LDA run on Ga₃AsP₂O₁₂ in C2 finished: energy relative to the composition-weighted average of GaPO₄ and GaAsO₄ in their P3121 forms = 1.139 meV per atom